DFT results

We ran r2SCAN+rVV10 on AuBaGdSe3 [Cmcm, #63] and found that its heat of formation is -1.74 eV/atom.
When Co3KO4 [Pmn2_1, #31] is calculated with r2SCAN+U, the total magnetic moment per atom is 0.25 μB/atom.
We ran r2SCAN meta-GGA on AgLaOSe [P4/nmm, #129] and found that its density is 7.07 g/cm^3, its energy relative to the most stable decomposition products is -46 meV per atom and its cohesive energy is 5.26 eV/atom.
When Al3BN4 [I-42m, #121] is calculated with HSE06 hybrid DFT, the calculated band gap is 4.25 eV.
When AsMnRu [Pnma, #62] is calculated with r2SCAN meta-GGA, the largest site-resolved magnetic moment is 3.96 μB, the saturation magnetization is 0.00 T, the absolute DOS spin polarization at E_F is 0.0 % and the FM stabilisation energy against the most favourable competing order is -19 meV per magnetic atom. Experiment gives AsMnRu (Fe2P type, P-62m) a saturation moment per atom of 1.3 μB.
When W2Te3Se [R3m] is calculated with mBJ, the calculated E_g^dir − E_g (mBJ) is 0.03 eV.
We ran r2SCAN0 on Cl6Fr2KY [Fm-3m, #225] and found that its volume is 35.3 A^3/atom.
When SrSbO2I [Cmcm] is calculated with HSE06 hybrid DFT, the heat of formation is -1.92 eV/atom.
When As2CuYZn [P3m1, #156] is calculated with HSE06 hybrid DFT, the calculated minimum direct energy gap is 1.17 eV.
We ran DFT (PBE) on NbNi2ScSi2 [Pmc2_1, #26] (spin polarization neglected) and found that its volume is 14.2 A^3/atom.
When wurtz-stannite CdLi2S4Si is calculated with HSE06 hybrid DFT, the volume is 20.7 A^3/atom.
When ordered Cs0.5Rb0.5PdF3 [Fm-3m, #225] is calculated with r2SCAN+rVV10, the calculated minimum direct energy gap is 2.16 eV.
When O8Ti3V [Cmmm, #65] is calculated with r2SCAN meta-GGA, the largest site-resolved magnetic moment is 0.78 μB, the saturation magnetization is 0.00 T and the FM stabilisation energy against the most favourable competing order is -6 meV per magnetic atom.
We ran DD-r2SCANH with spin-orbit coupling on Cs2Hf2O5 [C2/m, #12] and found that its lowest direct band-to-band transition energy minus band gap in DD-r2SCANH is 0.00 eV.
When Ta2Ge2SiTe [Cmcm] is calculated with the learned potential PET-MAD, at its own relaxed structure and not DFT's, the V_0 (MLIP-relaxed structure) is 18.80 A^3/atom, the formation energy from a machine learning potential at its own optimized geometries is -0.245 eV/atom and the MLIP energy above competing phases (MLIP-relaxed structures) is 161 meV per atom.
We ran HSE06 hybrid DFT on Cu2S2Sr [P-3m1, #164] and found that its total magnetic moment per atom is 0.00 μB/atom.